r2SCAN+rVV10 gives NaTaO$_3$ perovskite (biaxially strained (111) film, ε = 0%, space group P21/c) (remark: not checked against measurements; functionals give different space groups) an effective coordination number (ECoN) of Ta of 6, a maximum tantalum offset with respect to its site in the ideal structure of 0.00 Å and a maximum oxygen offset with respect to its site in the ideal structure of 0.44 Å.